Simulation summary

With r2SCAN on r2SCAN+rVV10 geometries, we obtain for a free-standing (100) film of 8 cation layers cut from tetragonal (P42/nmc) HfO2 (indexed on a 3.6 × 3.6 × 5.2 Å cell, with 1 HCl taken up on each face per 37 Å² cell) (remark: not checked against measurements; sensitive to the arrangement of H) a magnitude of the vacuum potential step across the slab of 0.00 eV. With r2SCAN ΔSCF on r2SCAN+rVV10 geometries, we obtain for a surface Ru atom (bonded to O and 9 Ru, and to Si of the adsorbate; 1.0 Å below the adsorbate-free surface's top heavy atom; one of 2 alike) beside intact adsorbed SiH3 on (2×2)-O_hcp/Ru(0001) at θ_O = 0.25 (coverage 0.99 per nm²) (remark: its lab check passed, but had no case like this; at best metastable, as a reacted form is lower) a Ru 3d5/2 binding energy (referenced to the Fermi level, calibrated to one measured line) of 279.97 eV, a ruthenium 3d5/2 core-electron binding energy shift (ΔCEBE) from the same level in the substrate of -0.03 eV, a Ru 3d5/2 BE shift from the substrate line (initial-state part only) of -0.02 eV and a screening component of the substrate-referenced ruthenium 3d5/2 binding-energy shift of -0.01 eV. Calculations on antipolar orthorhombic (Pbca) HfO2 with Ce on 6.25% of the cation sites, with the dopants filling adjacent cation planes in turn, normal to the polar phase's b axis (stress-free, Hf30Ce2O64 cell) with PBEsol yield a smallest pseudocubic lattice constant of 5.022 Å, an intermediate axis length of the pseudocubic unit cell of 5.070 Å and a longest cell edge in the pseudocubic setting of 5.237 Å. Calculations on the Br<sub>N</sub> defect in GaN (charge +2, no free-carrier scattering, 1e20 defects/cm³) with HSE06 (partly with r2SCAN force constants) + T-matrix and Boltzmann transport (remark: the same calculation in r2SCAN missed its lab check on dopants that give free carriers) yield an average phonon-defect scattering rate at 1 THz due to the mass difference only of 0.040 ns⁻¹, an average phonon-defect scattering rate at 1.5 THz due to the mass difference only of 0.21 ns⁻¹, an average phonon-defect scattering rate at 2 THz due to the mass difference only of 0.74 ns⁻¹, an average phonon-defect scattering rate at 3 THz due to the mass difference only of 5.3 ns⁻¹, an average phonon-defect scattering rate at 4 THz due to the mass difference only of 27 ns⁻¹ and an average phonon-defect scattering rate at 6 THz due to the mass difference only of 14 ns⁻¹. Calculations on the (As<sub>Si</sub> + Al<sub>Si</sub>) complex in low quartz (SiO<sub>2</sub>) (charge +1, spin 1/2, about C1 symmetry, nucleus: Si with 4 O at 1.59 to 1.68 Å, 1.68 Å from the atom with the most spin) with PBEsol on HSE06 geometries (remark: HSE06, which gave the structure, may spread the hole too far) yield a net unpaired spin inside the atomic Voronoi polyhedron of -0.006 electrons. With LC-ωPBE, we obtain for a Si dangling bond (backed by three Si) near the interface of SiO2 on Si0.75Ge0.25(001) strained to Si (0.8 Å into the Si0.75Ge0.25 from interface 2, total charge 0, reaction: Si• + HF → Si-F + H) (remark: one path at one site in one model; the released atom ends up bonded, not free; the products have a lower arrangement; not checked against measurements) a reverse barrier of 1.56 eV and a reaction energy, ΔE of -0.27 eV. Calculations on polar orthorhombic (Pca21) Hf<sub>0.5</sub>Zr<sub>0.5</sub>O<sub>2</sub> with Ce on 6.25% of the cation sites ((001) film at 0% biaxial strain, one quasi-random Hf15Zr15Ce2O64 cell, uniform polarization reversal with oxygen crossing the cation planes, through Pbcm) with HSE06 on r2SCAN+rVV10 geometries yield a calculated E<sub>g</sub> (at the transition state) of 3.96 eV. With B2GP-PLYP-D3(BJ)//ωB97X-D3(BJ), we obtain for the gas-phase dissociative electron attachment e⁻ + SnMe(OMe)2 → Sn(OMe)2⁻ + CH3 (remark: not checked against measurements) a thermochemical reaction threshold ΔE(0 K) of 0.04 eV. With PBE0-D4//rev-vdW-DF2, we obtain for gaseous TiC10H27N3Si in the saturated vapor over solid Ti2(C6H15NSi)2(NMe2)4 (C6H15NSi has SMILES CC(C)(C)[Si](C)(C)[N-2]) (molecular crystal, space group P21/c, 2 formula units per primitive cell) (remark: the same calculation in rev-vdW-DF2 missed its lab check on differences between like compounds; melting and decomposition are ignored; this method overstates metal-organics' vapor pressures, on average over tenfold) an amount fraction at the temperature at which the equilibrium vapour pressure is 1 Torr of 1.6e-24. Calculations on O vacancy near the amorphous ZrO<sub>2</sub>/amorphous Al<sub>2</sub>O<sub>3</sub> interface (5.2 Å into the amorphous Al2O3 from interface 1, total charge +1, reaction: H in the O vacancy → the vacancy + H on a nearby anion) with HISS + transition-state theory with a kT/h prefactor (remark: one path at one site in one model; not checked against measurements) yield a log10 of the zero-point-energy-corrected forward reaction frequency in Hz (s⁻¹) at 125 °C of -7.6, a log10 of the zero-point-energy-corrected forward reaction frequency in Hz (s⁻¹) at 400 °C of 1.0, a common logarithm of the zero-point-corrected back-reaction rate in s⁻¹ at 125 °C of -0.8 and a common logarithm of the zero-point-corrected back-reaction rate in s⁻¹ at 400 °C of 5.0. Calculations on the gas-phase dissociative ionization e⁻ + SOI2 → SI2⁺ + O + 2 e⁻ with B2GP-PLYP-D3(BJ)//ωB97X-D3(BJ) (remark: not checked against measurements) yield a thermochemical reaction threshold ΔE(0 K) of 12.43 eV. Calculations on 1.56 at.% Tl-substituted Ge (Fd-3m, impurity density 6.8×10²⁰ cm⁻³) (periodic array of neutral dopants, at the undoped r2SCAN lattice, no spin-orbit coupling, conduction band edge taken at L) with HSE06 on r2SCAN geometries (remark: not checked against measurements; the band edge that is followed isn't the host's outermost in this method) yield a calculated undoped band-gap energy E<sub>g0</sub> of 0.734 eV. With r²SCAN, we obtain for an O atom (bonded to 1 In, 1 Ga and 1 Zn; 2.77 Å from the defect) at interstitial H (charge -1; as H on metal; nearest metals In at 1.8 Å, Zn at 2.1 Å, In at 2.8 Å, Ga at 3.1 Å and Zn at 3.3 Å) in a-InGaZnO<sub>4</sub> (cooling rate 270 K/ps) (remark: such values missed their lab check; a learned potential made the glass; usually not the lowest form at this charge; includes a lasting rearrangement of the glass) a ¹⁷O quadrupole coupling constant (C_Q) of -3.22 MHz and an EFG asymmetry parameter η of 0.82. Calculations on the gas-phase dissociation SiH2(NHMe2) → SiH(NHMe2) + H with CCSD(T)//ωB97X-D3(BJ) (remark: not checked against measurements) yield a bond cleavage energy at 0 K of 3.34 eV. With r2SCAN+rVV10, we obtain for a 3-atom Ru cluster on monolayer WS2 (lowest form found, unreacted with the surface) (remark: this method missed its lab check; rests on an intact structure that is metastable against reacting with the surface) an energy to remove one atom from the cluster as an isolated adatom of 1.70 eV. Calculations on Zn/Ti co-doped zinc-blende GaN (16.7% Zn and 16.7% Ti, as fractions of cation sites) (stress-free, one quasi-random Ga32Zn8Ti8N48 cell) with r2SCAN+rVV10 yield an average volume per cation of 23.08 Å^3. With r²SCAN, we obtain for Ge substituting for Pt at an intrinsic stacking fault (ISF) on (111) in Pt (Fm-3m, No. 225) (remark: this method missed its lab check; a lower structure may be missing; may be too low, as whole planes slid) a Δγ per 1% of sites (dilute random solution estimate) of -41.6 mJ/m². Calculations on a Zn atom (bonded to 4 O; 2.11 Å from the defect) at an O vacancy (charge 0; the missing O was bonded to 2 Ga and 2 Zn; nearest metals Ga at 1.4 Å, Ga at 1.6 Å, Zn at 2.1 Å, Zn at 2.6 Å and Ga at 3.4 Å) in Ga-Zn-O in the amorphous phase (Ga:Zn at. ratio 2:1) with r²SCAN (remark: such values missed their lab check; a learned potential made the glass) yield a ⁶⁷Zn NQCC (C_Q) of -25.9 MHz and an EFG asymmetry parameter η of 0.87. Calculations on the gas-phase reaction MoCl5 + Si(OH)(CH3)(OSiH3)2 → Mo(OSi(CH3)(OSiH3)2)Cl4 + HCl (second reactant: a molecular model of a silanol beside a methyl; surface modeled: a low-k organosilicate) with ωB97M-V//ωB97X-D3(BJ) (remark: not checked against measurements) yield an activation enthalpy at 298 K relative to the separated reactants on the doublet surface of -12.2 kJ mol⁻¹. With scalar-relativistic r2SCAN, we obtain for an isolated pair of neutral O and V atoms (lowest electronic state found) a highest occupied one-electron energy level at an internuclear separation of 0.9 Å of -3.18 eV, a highest occupied one-electron energy level at an internuclear separation of 1 Å of -3.16 eV, a highest occupied one-electron energy level at an internuclear separation of 1.1 Å of -3.24 eV, a highest occupied one-electron energy level at an internuclear separation of 1.2 Å of -3.49 eV, a highest occupied one-electron energy level at an internuclear separation of 1.3 Å of -3.83 eV and a highest occupied one-electron energy level at an internuclear separation of 1.4 Å of -4.18 eV. With r²SCAN, we obtain for O vacancy near the amorphous HfO<sub>2</sub>/amorphous InGa<sub>3</sub>Zn<sub>2</sub>O<sub>8</sub> interface (0.2 Å into the amorphous HfO2 from interface 1, at a site bonded to 2 Hf + 1 In, Fermi level at the VBM of amorphous InGa3Zn2O8, against O2 molecules) (remark: one site in one model; includes a wider rearrangement of the stack; a lower structure may be missing; not checked against measurements) a formation energy, charge state +2 of -1.58 eV. With HSE06 ΔSCF, we obtain for a C atom (bonded to 4 Si at 1.83 to 2.10 Å; 1.3 Å from the defect's centre; 0.7 Å into the 4H-SiC from the interface) at an O vacancy (charge 0; 0.6 Å into the amorphous SiO2 from the interface) in a stack of SiO<sub>2</sub> on (11-20)-oriented SiC (4H polytype) (remark: atoms' shifts narrowly missed their lab check; one small model of the interface) a XPS binding-energy shift of C 1s from the same atom's defect-free value of -1.39 eV. With rev-vdW-DF2 with HSE06 band edges, we obtain for the Cu<sub>Zr</sub> defect in HfZrO<sub>4</sub> (P2<sub>1</sub>, No. 4) (an ordered alloy, with the pure elements as reservoirs) (remark: not checked against measurements) a formation energy with the Fermi level at midgap of 8.98 eV and a favoured charge state with the Fermi energy at the middle of the band gap of -2 e. Calculations on CH<sub>3</sub>Cl adsorbed on the Si-terminated CoSi<sub>2</sub>(111) surface with rev-vdW-DF2 yield a max. C-H bond length (adsorbate) of 1.10 Å and an internal C-Cl bond length of the adsorbate of 1.80 Å.